First-principles data

compound & symmetry & case & theory & E$_{ad}$ of S using RPBE [eV] \\
\hline
Ir1 Mn3 Ta2 & P6$_3$/mmc, hexagonal & (0001) face, slab: large & RPBE & -2.69 \\